DFT results

formula & symmetry & system & expt. & method & remark & result \\
\hline
Sb2Se3 & Pnma & sheet, 3 layers & bulk Sb2Se3 (Pnma): band gap 1.16 eV (indirect, optical absorption threshold) & HSE06@PBE & - & calculated band-gap energy 1.23 eV \\
ZnGeN$_{2}$ & R3m & - & - & PET-OMat-S+D3(BJ) (machine-learned potential) & - & formation energy -0.16 eV atom⁻¹ \\
Al$_{3}$GaO$_{6}$ & R3 & neutral Ga vacancy, 40-atom supercell, elemental reference states & - & LDA & doubtful: it includes the strain energy of another functional's geometry & E$_{form}$ 9.54 eV \\
Zn$_{4}$Te$_{2}$SSe & Amm2 & - & - & PET-OMAD-S (machine-learned potential) & - & B$_{0}$ 57 GPa \\